- NiAu2Sb6 in P-31m, No. 162: r²SCAN+rVV10 per-atom electron population of the occupied Sb(5p) states 3.3, EF-referenced center of mass of the occupied Sb 5p partial DOS -3.48 eV
- Hf2GeN in P6_3/mmc, No. 194: r2SCAN meta-GGA per-atom electron population of the occupied N(2p) states 4.0, EF-referenced center of mass of the occupied N 2p partial DOS -6.10 eV